First-principles data

Formula	System	Functional	Remark	Result
one additional C atom incorporated in an amorphous TaN matrix	in one cell, at the most stable site, with nearby atoms Ta 2.10, Ta 2.10, Ta 2.11, Ta 2.28, Ta 2.34, Ta 2.39 Å away, without zero-point energy	PBEsol on rescaled r2SCAN geometries	not checked against measurements; the glass itself settled at a site, which makes this unsure; a most stable site has a host atom moved to another place, and a lower one may have been missed; a learned potential made the glass	solution energy at the most stable site (per atom, from diamond) -1.12 eV
one additional H atom incorporated in an amorphous Ta50Si20N30 matrix	in one cell, at the most stable site, with nearby atoms Ta 1.88, Ta 1.91, Ta 1.95 Å away, without zero-point energy	PBEsol on rescaled r2SCAN geometries	not checked against measurements; a learned potential made the glass	solution energy at the most stable site (per atom, from H2 gas) -0.39 eV
one additional Cl atom incorporated in an amorphous Ru80P20 matrix	in one cell, at the most stable site, with nearby atoms Ru 2.30, Ru 2.30, Ru 2.37, Ru 2.37, Ru 2.59, Ru 2.93 Å away, without zero-point energy	r²SCAN	not checked against measurements; a learned potential made the glass	solution energy at the most stable site (per atom, from Cl2 gas) 2.06 eV
one additional Cl atom incorporated in an amorphous W2N matrix	in one cell, at the most stable site, with nearby atoms W 2.54, W 2.56, W 2.63, N 2.79, N 2.82, W 3.00, W 3.13, W 3.17 Å away, without zero-point energy	PBEsol on rescaled r2SCAN geometries	not checked against measurements; the glass itself settled at a site, which makes this unsure; a cell of the glass isn't fully settled; a most stable site has a host atom moved to another place, and a lower one may have been missed; a learned potential made the glass	solution energy at the most stable site (per atom, from Cl2 gas) -0.36 eV
one additional Br atom incorporated in an amorphous TiSi matrix	mean over cells, without zero-point energy	RPBE on rescaled r2SCAN geometries	not checked against measurements; a site's energy may be too low, if the glass itself settled; a most stable site has a host atom moved to another place, and a lower one may have been missed; a learned potential made the glass	solution energy at the most stable site (per atom, from Br2 gas) 0.79 eV
one additional Cl atom incorporated in an amorphous TaC matrix	in one cell, at the most stable site, with nearby atoms Ta 2.57, Ta 2.62, Ta 2.73, C 2.79, Ta 2.81, C 2.85, C 2.89, C 2.94, Ta 3.15 Å away, without zero-point energy	r²SCAN	not checked against measurements; the glass itself settled at a site, which makes this unsure; a cell of the glass isn't fully settled; a most stable site has a host atom moved to another place, and a lower one may have been missed; a learned potential made the glass	solution energy at the most stable site (per atom, from Cl2 gas) -1.60 eV
an extra N atom in amorphous W64B20N16	in one cell, at the most stable site, with nearby atoms W 2.07, W 2.08, W 2.13, W 2.25, W 2.32 Å away, without zero-point energy	RPBE on rescaled r2SCAN geometries	not checked against measurements; a cell of the glass isn't fully settled; a most stable site has a host atom moved to another place, and a lower one may have been missed; a learned potential made the glass	solution energy at the most stable site (per atom, from N2 gas) -0.63 eV
one additional O atom incorporated in an amorphous Ni50Zr50 matrix	in one cell, at the most stable site, with nearby atoms Zr 2.09, Zr 2.13, Zr 2.13, Zr 2.14 Å away, without zero-point energy	PBEsol on rescaled r2SCAN geometries	not checked against measurements; a learned potential made the glass	solution energy at the most stable site (per atom, from triplet O2 gas) -4.98 eV
an extra H atom in amorphous TaC	in one cell, at the most stable site, with nearby atoms Ta 1.93, Ta 2.00, Ta 2.05 Å away, without zero-point energy	RPBE on rescaled r2SCAN geometries	not checked against measurements; a learned potential made the glass	solution energy at the most stable site (per atom, from H2 gas) -0.19 eV
one additional O atom incorporated in an amorphous W50Si20N30 matrix	in one cell, at the most stable site, with nearby atoms W 2.04, W 2.05, W 2.07, W 2.18 Å away, without zero-point energy	r²SCAN	not checked against measurements; a learned potential made the glass	solution energy at the most stable site (per atom, from triplet O2 gas) -3.55 eV
an extra B atom in amorphous Ti35Si22N43	in one cell, at the most stable site, with nearby atoms Si 1.96, Si 1.99, Si 2.01, Si 2.28, Ti 2.45, Ti 2.73, Ti 2.78 Å away, without zero-point energy	PBEsol on rescaled r2SCAN geometries	not checked against measurements; a learned potential made the glass	solution energy at the most stable site (per atom, from α-rhombohedral B) -0.19 eV